Computed values

Calculations on wurtzite AlN with 16.7% Y on the cation sublattice, the Y atoms filling neighboring basal planes in turn (unstrained Al40Y8N48 supercell) with r2SCAN+rVV10 yield a volume per cation site of 23.00 Å3, a lattice constant ratio (c/a) of 1.614 and a ⟨u⟩ of 0.3801.
Calculations on polar orthorhombic (Pca21) ZrO2 with Gd on 6.25% of the cation sites and compensating vacancies on 1.56% of the O sites ((001) epitaxial film, biaxial strain of -3%, alloy modelled by one Zr30Gd2O63 SQS, spatially uniform switching by oxygen transit through the metal planes, via Pbcm) with r2SCAN+rVV10 (remark: 4f levels left out) yield a saddle-point volume per cation site of 33.04 Å3 and a calculated E_gap (at the transition state) of 3.69 eV.
With r2SCAN+rVV10, we obtain for polar orthorhombic (Pca21) Hf0.5Zr0.5O2 with B on 12.5% of the cation sites and compensating vacancies on 3.12% of the O sites (stress-free, one quasi-random Hf14Zr14B4O62 cell, lowest unconstrained path found for polarization reversal in 32 formula units) a saddle-point volume per cation site of 33.49 Å3 and a calculated E_gap (at the transition state) of 4.30 eV.
Calculations on polar orthorhombic (Pca21) HfO2 with Fe on 18.8% of the cation sites and compensating vacancies on 4.69% of the O sites (σ = 0, one Hf26Fe6O61 SQS supercell, coherent polarization reversal with polar/spacer layer exchange) with r2SCAN+rVV10 (remark: an electronic state is unsure) yield a saddle-point volume per cation site of 32.65 Å3 and a calculated E_gap (at the transition state) of 1.52 eV.
With r2SCAN+rVV10, we obtain for the tetragonal polymorph of Hf0.5Zr0.5O2 (P42/nmc) with cerium replacing 9.38% of the host cations (fully relaxed Zr15Hf14Ce3O64 supercell, one special quasi-random structure) a volume per cation site of 33.88 Å3.
Calculations on wurtzite AlN with Lu on 16.7% of the cation sites ((0001) film at +3% biaxial strain, one quasi-random Al40Lu8N48 cell, uniform polarization reversal through the layered hexagonal structure) with r2SCAN+rVV10 yield a saddle-point volume per cation site of 20.84 Å3, a c/a (TS) of 1.335 and a calculated E_gap (at the transition state) of 2.62 eV.
With r2SCAN+rVV10, we obtain for monoclinic P21/c ZrO2 with 6.25% cation-site La doping and 1.56% of O sites vacant for charge compensation (epitaxial constraint: polar phase (001), biaxial strain -2%, orientation of lowest energy for this phase, 1 SQS, Zr30La2O63) a volume per cation site of 34.47 Å3 and a mean in-plane stress (tensile positive) of -8.7 GPa.
Calculations on monoclinic (P21/c) ZrO2 with La on 6.25% of the cation sites and Nb on 6.25% of the cation sites (clamped to the polar phase's (001) plane at -2% biaxial strain, in its own lowest orientation, one quasi-random Zr28La2Nb2O64 cell) with r2SCAN+rVV10 yield a volume per cation site of 35.03 Å3 and a mean in-plane stress (tensile positive) of -7.9 GPa.